First-principles data

Crystal  Space group  Method  Result
In2Mg2CsCl7  R32  r2SCAN+rVV10  band centre from the valence band top (filled shells, Cl 3p) -2.49 eV
PuScTlBr6  P-31c  r2SCAN+U  band centre from the valence band top (filled shells, Pu 5f) -0.71 eV; electrons per atom (filled shells, Br 4p) 5.4; band centre from the valence band top (filled shells, Br 4p) -4.79 eV
PtTl2Cl6  Fm-3m  r2SCAN+rVV10  band centre from the valence band top (filled shells, Cl 3p) -2.06 eV
CdCu2GeTe2Se2  C2  r2SCAN+rVV10  band centre from the valence band top (filled shells, Se 4p) -3.82 eV